| formula | system | method | remark | binding energy (positive if bound) relative to 2 separate atoms of interstitial H 5.9 Å into the amorphous SiO2 (Fermi level at mid-gap of β-Ga2O3) [eV] |
|---|---|---|---|---|
| O vacancy with 2 H atoms added near the interface between amorphous SiO$_{2}$ and β-Ga$_{2}$O$_{3}$(-201) | β-Ga$_{2}$O$_{3}$, d = 1.0 Å from interface 1 | r2SCAN | one site in one model; includes a wider rearrangement of the stack; its depth differs with its charge; not checked against measurements | 0.15 |